Calculated properties

single interstitial Sn atom in a-SiBCN:H with 8% H, charge 0 e, most stable site in each amorphous cell, cell-averaged by HSE06 on r²SCAN geometries (remark: not checked against measurements; the glass is a bond-switching model; the guest binds to a flaw of the glass in some cells; the glass settled further in some cells) => solution energy (against a free Sn atom) -2.76 eV
amorphous InGaZnO4 of low density (5.53 g/cm³), O atom (of a hydroxyl; neighbours Zn at 2.05 Å (which has 4 O), In at 2.16 Å (6 O), In at 2.57 Å (6 O); H at 0.968 Å; 0.97 Å from the defect) at interstitial H (charge +1; as a hydroxyl; nearest metals Zn at 2.4 Å, In at 2.6 Å, In at 2.7 Å, Ga at 2.9 Å and In at 3.4 Å), 1 eV broadening, energy scale calibrated to ZnO's measured peak by r²SCAN with half a core hole (remark: such values missed their lab check; a learned potential made the glass; includes a lasting rearrangement of the glass) => onset of the O K-edge absorption (where the cross-section reaches 0.25 Mb) 533.15 eV, centroid of the O K-edge absorption (over 528 to 548 eV) 539.95 eV, peak energy of the O K-edge absorption (1st of 3 peaks) 536.0 eV, peak energy of the O K-edge absorption (2nd of 3 peaks) 538.3 eV, peak energy of the O K-edge absorption (3rd of 3 peaks) 540.5 eV
amorphous In-Zn oxide (In:Zn = 2:1), In atom (bonded to 5 O; 3.19 Å from the defect) at interstitial H (charge -1; as a hydroxyl; nearest metals Zn at 2.4 Å, In at 2.8 Å, In at 2.9 Å, In at 3.0 Å and In at 3.1 Å) by r2SCAN meta-GGA (remark: not checked against measurements; a learned potential made the glass; metals trap two of the electrons, and in HSE06 such forms are almost never as stable as charge +1; without the cell's charged background, about 0.2 eV higher per unit of positive charge; with the core hole its sign may differ) => initial-state In 1s binding-energy shift (relative to its element's mean in the defect-free film) -0.29 eV, initial-state In 1s binding-energy shift (relative to the same atom without the defect) 0.13 eV
InSb (F-43m) with C on 6.25% of the Sb sites (9.0×10²⁰ cm⁻³), periodic array of neutral dopants, at the undoped r2SCAN+rVV10 lattice, no spin-orbit coupling by TASK on r²SCAN geometries (remark: not checked against measurements) => Fermi level below the valence band edge (undoped host with as many holes in rigid bands) 0.324 eV, density of states at the Fermi level (undoped host with as many holes in rigid bands) 4.6e+21 per eV per cm³
BBr₃···CH₃C(O)OH precursor complex on the gas-phase protolysis pathway to BBr₂OC(CH₃)(O) + HBr, singlet state by ωB97X-D3(BJ) => entropy at 298 K and 1 bar relative to the separated reactants -169.5 J/(mol K), total Hirshfeld charge on the first reactant's atoms -0.37 e
monoclinic hafnia, lanthanum–tantalum defect pair (LaHf–TaHf), charge -1, spin 1/2, about C1 symmetry, nucleus: Hf with 7 O at 2.05 to 2.23 Å, 3.39 Å from the atom with the most spin by HSE06 hybrid DFT (remark: hardly checked against measurements for such a metal; the isotropic part lacks core polarization) => isotropic ¹⁷⁷Hf hyperfine coupling a 21.5 MHz, axial ¹⁷⁷Hf hyperfine coupling b (A∥ = a + 2b) -0.40 MHz
Ga vacancy plus 2 H near the interface of Al₂O₃ on GaN(0001), 3.4 Å inside GaN from interface 1, Al₂O₃/GaN on the (0001) Ga face by HSE06 hybrid DFT (remark: one site in one model) => net spin moment (charge state -1) 0.00 μB
rhombohedral LAO [R3̄c], magnesium–silicon defect pair (MgAl–SiAl), most stable geometry for each charge state by HSE06 hybrid DFT (remark: rough, as the host's stress is far from linear; not checked against measurements) => relaxation volume (charge 0) 2.3 Å³, slope of the formation energy with tensile biaxial strain in the (001) plane (charge 0) -49 meV/%, slope of the formation energy with tensile strain under uniaxial stress along [100] (charge 0, minimum over orientations) -17 meV/%, slope of the formation energy with tensile strain under uniaxial stress along [100] (charge 0, maximum over orientations) -1 meV/%
B substituting for Si at the coincidence interface of tetragonal WSi2(110) with Ta-terminated WC-type TaN(0001), substituting on the most compressed Si site, one solute atom per 0.71 nm², matched at 4:9 surface cells, rotated by 0.2°, TaN strained by 3.1% and 2.3% by r2SCAN meta-GGA (remark: not checked against measurements; an idealized interface, with no sites tried inside the TaN) => segregation energy from a substitutional site in bulk WSi2 (negative if bound) -0.17 eV
wurtzite Ga₀.₆₇Sc₀.₃₃N(0001) film sandwiched between Al-terminated NiAl(001) electrodes under short-circuit conditions, 8 cation planes thick, ordered alloy with zigzag chains of the rarer cation, CsCl-type NiAl strained to fit the film, abrupt single-domain model, at the interface that the polarization points away from by r²SCAN+rVV10 (remark: not checked against measurements) => distance from the film's outermost cations to the electrode's first plane 2.54 Å, buckling of the electrode's first plane 0.48 Å, Bader charge of the nearer half of the electrode 6.95 e/nm², mean Bader charge of the film's outermost N -1.88 e, greatest height of the film's N beyond its outermost cations 0.75 Å
surface step Pt(CO)* → Pt* + CO* on the Si-terminated (011) facet of PtSi (axis convention b < a < c) at 15.8 Si/nm² precoverage, slab area 1.58 × 10⁻¹⁴ cm² per cell by r²SCAN+rVV10//rev-vdW-DF2 (remark: this method puts whole depositions too far uphill; the surface itself rearranges; the search may have missed a lower arrangement of the layer) => reaction energy (each species adsorbed separately) 0.49 eV
Si–C bond cleavage in the SiC or SiCO cluster model Si(OH)₃-CH₂Si(OH)₃ by HF₂⁻ in aqueous solution, 1 M etchant, 3 more waters treated explicitly, associative channel by PBE0-D3(BJ)/SMD//B3LYP-D4 (remark: this method missed its lab check; the change with temperature is unreliable) => log10 of the Eyring rate per bond in s⁻¹ (80 °C, 1 mol/L of etchant) -8.8
Si₀.₅Ge₀.₅(100)-(2×1) precovered with 1 ML Cl (one per dimer atom), after adsorptive uptake of 6.5 O/nm², reaction 1/2 O2(g) → O(surface), periodic surface cell, 1.23 nm² in area by r²SCAN+rVV10 (remark: this method missed its lab check on metals; a rebuilt layer, which a real surface needn't reach; one random arrangement of the alloy) => mean reaction energy (from 3.3 per nm² up to this coverage) -4.39 eV
clean α-Al₂O₃(0001), C atom (bonded to 3 H and N; one of 6 alike) of intact adsorbed Al(NMe2)3, adsorbate coverage of 0.73 per nm² by r²SCAN ΔSCF on r²SCAN+rVV10 geometries (remark: not checked against measurements; partly dissociated, with a bond stretched by over 18%) => core-level C 1s binding-energy shift (relative to C bonded to 3 H and N in gaseous Al(NMe2)3) -0.46 eV, initial-state part of the C 1s shift (relative to C bonded to 3 H and N in gaseous Al(NMe2)3) 0.49 eV, final-state (screening) part of the C 1s shift (relative to C bonded to 3 H and N in gaseous Al(NMe2)3) -0.95 eV
bare monoclinic ZrO2(-111), ordered monolayer of the thiol C11H25NS (R-SH → RS* + H*, R = 11-aminoundecyl, H* on a surface anion), 2.25 molecules per nm², 1 per cell by rev-vdW-DF2 (remark: not checked against measurements) => reaction energy per molecule (from the uncoated surface and the gas, negative if favourable) -2.39 eV, reaction energy per area (from the uncoated surface and the gas, negative if favourable) -5.4 eV/nm²
gallium antimonide [F4̄3m], under (110)[001] shear, all other stress components relaxed by r2SCAN meta-GGA => distance between the Ga-Sb neighbours that the load stretches most (at 17.5% shear strain) 2.786 Å, distance between the Ga-Sb neighbours that the load stretches most (at 21% shear strain) 2.821 Å, distance between the Ga-Sb neighbours that the load stretches most (at 24.5% shear strain) 2.857 Å, distance between the Ga-Sb neighbours that the load stretches most (at 28% shear strain) 2.895 Å, distance between the Ga-Sb neighbours that the load stretches most (at 29.5% shear strain) 2.912 Å, distance between the Ga-Sb neighbours that the load stretches most (at 31.5% shear strain) 2.930 Å
Cl-precovered Ir(111) (7.8 Cl per nm²) with adsorbed HCOOH, slab area 1.03 × 10⁻¹⁴ cm² per cell by RPBE//rev-vdW-DF2 (remark: the same calculation in rev-vdW-DF2 missed its lab check on clean surfaces; the search may have missed a lower arrangement of the layer) => adsorption energy (negative if bound) 0.06 eV
product complex of the gas-phase ligand exchange MgCp2 + AlCl3 → MgCpCl + AlCpCl2, singlet state by ωB97X-D3(BJ) => Mg-C distance (bond that the reaction breaks) 4.91 Å, Mg-C Mayer bond order (bond that the reaction breaks) 0.00, Al-Cl distance (bond that the reaction breaks) 2.25 Å, Al-Cl Mayer bond order (bond that the reaction breaks) 0.75, Mg-Cl distance (bond that the reaction forms) 2.48 Å, Mg-Cl Mayer bond order (bond that the reaction forms) 0.38
amorphous 3:1:2 indium-gallium-zinc oxide, O atom (neighbours Zn at 1.97 Å (which has 4 O), In at 2.10 Å (6 O), In at 2.19 Å (4 O), In at 2.42 Å (7 O); 3.58 Å from the defect) at an O vacancy (charge 0; the missing O was bonded to 3 In and 1 Ga; nearest metals In at 1.9 Å, In at 2.1 Å, In at 2.3 Å, Ga at 2.9 Å and Zn at 3.3 Å) by LAK ΔSCF on r²SCAN geometries (remark: not checked against measurements; a learned potential made the glass) => core-level O 1s binding-energy shift (relative to its element's mean in the defect-free film) -0.55 eV
reactant-complex minimum on the gas-phase potential energy surface for the oxidative addition Pt(CH₃)₂ + SiHCl₃ → PtH(SiCl₃)(CH₃)₂, singlet state by PW6B95-D3(BJ)//ωB97X-D3(BJ) (remark: not checked against measurements) => enthalpy at 298 K relative to the separated reactants -79.2 kJ/mol
the reaction CH3C(CH)NH2* → CH2C(CH)NH2* + H* on Al/Cu-terminated θ-CuAl2(101) by harmonic transition-state theory on RPBE//rev-vdW-DF2 (remark: the surface itself rearranges) => log10 of the backward rate constant in s⁻¹ (300 °C, per site at unit coverages) 4.9
amorphous indium zinc oxide with an atomic In:Zn ratio of 1:5, O atom (bonded to 4 Zn; 3.82 Å from the defect) at interstitial H (charge -1; as a hydroxyl; nearest metals Zn at 2.3 Å, Zn at 2.5 Å, Zn at 2.5 Å, Zn at 2.5 Å and In at 2.8 Å) by r2SCAN meta-GGA (remark: not checked against measurements; a learned potential made the glass; it may ionize in a larger cell; metals trap two of the electrons, and in HSE06 such forms are almost never as stable as charge +1; includes a lasting rearrangement of the glass; without the cell's charged background, about 0.2 eV higher per unit of positive charge; with the core hole its sign may differ) => initial-state O 1s binding-energy shift (relative to its element's mean in the defect-free film) -0.24 eV, initial-state O 1s binding-energy shift (relative to the same atom without the defect) -0.01 eV
SiC [P63mc], 6H polytype, in shear on (10-10) along [-12-10], other stresses relaxed by r2SCAN meta-GGA => strain normal to the plane (at 21% shear strain) 2.9 %, strain normal to the plane (at 24.5% shear strain) 3.6 %, strain normal to the plane (at 28% shear strain) 4.2 %, strain normal to the plane (at 31.5% shear strain) 4.8 %, strain normal to the plane (at 35% shear strain) 5.2 %
silicon, gold at an interstitial site (Auᵢ), charge state +1 by PBEsol (partly with r²SCAN force constants) + T-matrix (remark: not checked against measurements; from a small supercell, whose images affect the defect strongly; rough, as an atom is too loosely held to be harmonic) => lowest resonant phonon-scattering frequency (sharp or broad, from the scattering phase shifts) 0.41 THz
amorphous indium gallium oxide with an atomic In:Ga ratio of 1:2, O atom (bonded to 1 In and 3 Ga; 3.82 Å from the defect) at interstitial H (charge +1; as a hydroxyl; nearest metals Ga at 2.4 Å, In at 2.6 Å, Ga at 3.1 Å, Ga at 3.2 Å and In at 3.2 Å) by HSE06 on r²SCAN geometries (remark: such values missed their lab check; a learned potential made the glass; includes a lasting rearrangement of the glass) => quadrupole coupling C_Q of ¹⁷O 2.23 MHz
gallium nitride, germanium–nitrogen defect pair (Ge_{Ga}–Nᵢ), spin magnetic moments of 2 and 1 μB in charge states +2 and +1, respectively by DD-r²SCAN (remark: the pair isn't bound at some charges; from an extrapolated curve; such barriers missed their lab check, and real ones can be far lower) => classical capture barrier from the configuration-coordinate curves (electron capture at charge +2) 0.55 eV
gaseous TeOF2, name: difluorooxotellurium by binary-encounter-Bethe (BEB) theory on Hartree-Fock orbitals with an ωB97M-V threshold (remark: this method missed its lab check) => peak total electron-impact ionization cross section 6.69 Å²
hydroxylated (010) surface of β-Ga₂O₃ with terminal and bridging OH densities of 5.8 and 5.8 nm⁻², respectively, reaction O-H* + ZrCp(NMe2)3 → O-Zr(C5H5)(NMe2)2* + HNMe2 (first ligand exchange), slab model with a 1.37 nm² lateral cell by r²SCAN+rVV10 => Bader charge of the reacting O atom at the transition state -1.32 e, Bader charge of the reacting H atom at the transition state 0.58 e, Bader charge of the reacting Zr atom at the transition state 2.33 e, Bader charge of the reacting N atom at the transition state -1.23 e
perovskite CaTiO3 with 1 Bi for Ca and 1 Na for Ca in 8 formula units, lowest arrangement found, stress-free, space group Pm, pseudocubic axes a ≤ b ≤ c by DFT-LDA (remark: not checked against measurements; the perovskite cell's tilts and polarity may come from its cation order; includes local shifts around the defects) => mean polar displacement of Ti along a 0.000 Å, mean polar displacement of Ti along b 0.011 Å, mean polar displacement of Ti along c 0.042 Å
gaseous Dy2C20Cl2H20, the dimer of Dy(C5H5)2Cl, of the crystal in space group P212121, Z = 4 (primitive cell) by rev-vdW-DF2 => dipole moment 0.01 D, lowest harmonic wavenumber 7 cm-1
pristine Mo(110), Cl atom (bonded to 3 Mo of the surface) of reacted WOCl4 (split into Cl3OW (on Mo) and Cl (on Mo)), adsorbate coverage of 0.89 per nm² by RPBE ΔSCF on r²SCAN+rVV10 geometries (remark: its lab check passed, but had no case like this; other products may be lower) => core-level Cl 2p3/2 binding energy (from the Fermi level, calibrated to one measured line) 199.39 eV
second saddle point on the aqueous H₂O₂ cleavage path of the Hf-O bond of Hf(OH)F₂-OHf(OH)₃ (cluster model of HfO₂) with the H₂O₂ O-O bond unbroken, 3 further explicit waters, etchant at 1 mol/L, a path on which the metal first binds the new group; at this point: H transfer by ωB97M-V/SMD//B3LYP-D4 => Hf-O Wiberg bond order (bond to the leaving group) 0.43, intrinsic atomic orbital charge on the central Hf 1.81 e, intrinsic atomic orbital charge on the leaving O -0.79 e